Compound & Symmetry & Case & Theory & Remark & Result \\
\hline
ordered PbS0.25Se0.75 & P4/mmm & uniaxial strain ∥ [001]: -4.5%, transverse dimensions constant & GGA-PBEsol & - & mean distance to the nearest neighbour 2.882 Å; shortest distance from Pb to its first shell of neighbours 2.840 Å; longest distance from Pb to its first shell of neighbours 3.026 Å \\
ordered Mg0.5Hg0.25Zn0.25Se & P4mm & - & MACE-MPA-0 (machine-learned potential) & doubtful: it relaxed to a cell whose proportions differ from the given one's by over 8% & energy of formation -0.73 eV per atom \\